First-principles data

formula; space group; theory; mean Bader charge on scandium atoms [e]; mean Bader charge on palladium atoms [e]; mean Bader charge on gallium atoms [e]
Sc6PdGa2; Immm; DFT-r2SCAN; 1.17; -2.90; -2.05